DFT results

compound	space group	system	method	remark	computed energy band gap [eV]
AlTe (aluminium monotelluride)	#160	-	HSE06+D3(BJ)	-	1.48
Ga2B2AsP3	Pm	on the lattice of Al2B2AsP3	LDA	doubtful: the gap is so narrow that the bands may be crossed or inverted	0.05
BaSrMg	#216	constrained to the BaSrIn lattice	AM05	-	0.00
Nb4N5	I4/m	+0.8% biaxial strain in the (001) plane	LAK	-	0.00
Ba2Pb3SnS6	#5	-	ωB97X	-	5.83
Ti3SO5	#157	-	HSEsol	-	3.32
Ca5B3O9F	#8	+0.75% strain applied along the [010] axis	HSE06	-	6.05
Cs2KInCl4	#10	-	revTPSS	-	3.36
Hf2S3Te	Pm	-	r²SCAN	doubtful: the gap is so narrow that the bands may be crossed or inverted	0.14
Mg3ZnO4	#221	-1.5% strain applied along the [111] axis	QSGW	-	6.29
Cs2WO2S2	C2/c	-	DD-r²SCANH	-	5.29
HfTi3Si2C6	P3m1	+1.5% biaxial strain in the (0001) plane, other dimensions held	DD-PBE0	-	1.25
YScZr	#107	-	optB88-vdW	-	0.00
Ta4Pt	#69	-	rev-vdW-DF2	-	0.00
ScAlN2	#123	+1.6% equibiaxial strain in (001)	DD-r²SCANH	-	1.90
Y3BiSe4F4	#156	-	HSE06+D3(BJ)	-	2.54